Computed values

1. tetragonal Fe2NiB (I-4, No. 82), under uniaxial strain of +0.5% in the [001] direction: r²SCAN average DOS within approximately ±0.4 eV of the Fermi level 0.640 states/eV per atom, near-EF spin polarization -50.41 %, maximum site-projected spin moment 2.753 Bohr magnetons, energy difference ΔE with respect to the unstrained lattice 0.240 meV atom⁻¹, uniaxial stress σ (positive in tension) 1.450 GPa
2. monoclinic V3Te2Se2 (C2/m, No. 12), spin polarisation off: TM average DOS within approximately ±0.4 eV of the Fermi level 0.787 states/eV per atom, ΔE with respect to the FM-initialized state 110.3 meV per V atom
3. monoclinic Pd5AuAgIn5 (Cm, No. 8): LDA average DOS within approximately ±0.4 eV of the Fermi level 0.356 states/eV per atom
4. monoclinic W4BC (P2/c, No. 13), -1.5% isotropic strain within the (100) plane: PBEsol average DOS within approximately ±0.4 eV of the Fermi level 0.434 states/eV per atom, energy difference ΔE with respect to the unstrained lattice 9.350 meV atom⁻¹, mean in-plane stress (negative in compression) -7.727 GPa
5. monoclinic Mn2Ru5RhGa4 (Cm, No. 8), +2% isotropic strain within the (010) plane: r²SCAN (remark: not the ground state) average DOS within approximately ±0.4 eV of the Fermi level 0.608 states/eV per atom, near-EF spin polarization 34.66 %, maximum site-projected spin moment 3.526 Bohr magnetons, energy difference ΔE with respect to the unstrained lattice 11.34 meV atom⁻¹, mean in-plane stress (negative in compression) 6.588 GPa
6. tetragonal Ba3V2O7 (I4/mmm, No. 139): PBEsol average DOS within approximately ±0.4 eV of the Fermi level 0.343 states/eV per atom, near-EF spin polarization 10.05 %, maximum site-projected spin moment 0.225 Bohr magnetons
7. Zn3Ge (Pmmn), on the lattice of Cu3Ge: WC average DOS within approximately ±0.4 eV of the Fermi level 0.279 states/eV per atom
8. monoclinic Pb5Ge6C (Pm, No. 6): rSCAN average DOS within approximately ±0.4 eV of the Fermi level 0.389 states/eV per atom
9. orthorhombic FeAu2In (Pmmm, No. 47): r²SCAN average DOS within approximately ±0.4 eV of the Fermi level 0.506 states/eV per atom, maximum site-projected spin moment 3.079 Bohr magnetons
10. trigonal BaCrV2O8 (P-3m1, No. 164), constrained to the BaMoV2O8 lattice: BLYP average DOS within approximately ±0.4 eV of the Fermi level 0.287 states/eV per atom, near-EF spin polarization 99.94 %, maximum site-projected spin moment 1.617 Bohr magnetons
11. cubic nickelous bromide (NiBr2) (Pa-3, No. 205): PBEsol (remark: not the ground state; doubtful) average DOS within approximately ±0.4 eV of the Fermi level 0.847 states/eV per atom, G_VRH 19.81 GPa, E_VRH 54.63 GPa, C11 99.41 GPa, C12 63.15 GPa, C44 21.01 GPa
12. Sc6As4TeS (C2/m), +1% uniaxial strain along [001]: HSE06 average DOS within approximately ±0.4 eV of the Fermi level 0.285 states/eV per atom
13. hexagonal Ti2PtAl3 (P6_3/mmc, No. 194), +3% (0001) biaxial strain, out-of-plane dimension fixed: r²SCAN average DOS within approximately ±0.4 eV of the Fermi level 0.461 states/eV per atom, near-EF spin polarization -10.28 %, maximum site-projected spin moment 1.109 Bohr magnetons
14. monoclinic WReS2Te2 (Cm, No. 8), P = 4 GPa: HSE06+D3(BJ) average DOS within approximately ±0.4 eV of the Fermi level 0.118 states/eV per atom
15. orthorhombic Hf7TiC2N2 (Pmm2, No. 25): HSE06 average DOS within approximately ±0.4 eV of the Fermi level 0.342 states/eV per atom
16. Nb2V2Pt (Pm), Pm order with 52% unlike pairs: AM05 average DOS within approximately ±0.4 eV of the Fermi level 1.131 states/eV per atom